BaSrAl4O8 [P-31m] by MACE-MPA-0 (machine-learned potential) -> elastic stiffness coefficient c44 40.93 GPa, Voigt-Reuss-Hill Poisson ratio ν_VRH 0.283, longitudinal wave velocity of the polycrystalline aggregate 6.358 km/s, transverse elastic wave velocity in the polycrystal 3.499 km/s, Debye temperature from elastic constants 481.1 K
NiPt2Pd [P4/mmm] by PET-OMat-S (machine-learned potential) -> elastic stiffness coefficient c44 89.53 GPa, Voigt-Reuss-Hill Poisson ratio ν_VRH 0.352, longitudinal wave velocity of the polycrystalline aggregate 4.315 km/s, transverse elastic wave velocity in the polycrystal 2.061 km/s, Debye temperature from elastic constants 283.9 K
BaLu2ZnSe5 [I4/mcm] by PET-MAD-S 1.6 (machine-learned potential) -> elastic stiffness coefficient c44 30.57 GPa, Voigt-Reuss-Hill Poisson ratio ν_VRH 0.280, longitudinal wave velocity of the polycrystalline aggregate 3.870 km/s, transverse elastic wave velocity in the polycrystal 2.138 km/s, Debye temperature from elastic constants 244.7 K
Ti4ZnAlN2 [P-6m2] by PET-OMat-S (machine-learned potential) -> elastic stiffness coefficient c44 88.66 GPa, Voigt-Reuss-Hill Poisson ratio ν_VRH 0.223, longitudinal wave velocity of the polycrystalline aggregate 7.218 km/s, transverse elastic wave velocity in the polycrystal 4.309 km/s, Debye temperature from elastic constants 599.9 K
Ti2MoRu [Fm-3m] by LDA -> elastic stiffness coefficient c44 60.96 GPa, Voigt-Reuss-Hill Poisson ratio ν_VRH 0.344, longitudinal wave velocity of the polycrystalline aggregate 6.195 km/s, transverse elastic wave velocity in the polycrystal 3.022 km/s, Debye temperature from elastic constants 416.9 K
Mg4AuCu [I422] by PET-MAD-S 1.6 (machine-learned potential) -> elastic stiffness coefficient c44 28.08 GPa, Voigt-Reuss-Hill Poisson ratio ν_VRH 0.335
BaSrCuZn [R3m] by SevenNet-l3i5 (machine-learned potential) -> elastic stiffness coefficient c44 0.80 GPa, Voigt-Reuss-Hill Poisson ratio ν_VRH 0.266, longitudinal wave velocity of the polycrystalline aggregate 1.938 km/s, transverse elastic wave velocity in the polycrystal 1.094 km/s, Debye temperature from elastic constants 108.5 K
LaPtZnAl2 [I4mm] by SevenNet-l3i5 (machine-learned potential) -> elastic stiffness coefficient c44 18.06 GPa, Voigt-Reuss-Hill Poisson ratio ν_VRH 0.408, longitudinal wave velocity of the polycrystalline aggregate 3.778 km/s, transverse elastic wave velocity in the polycrystal 1.492 km/s, Debye temperature from elastic constants 184.6 K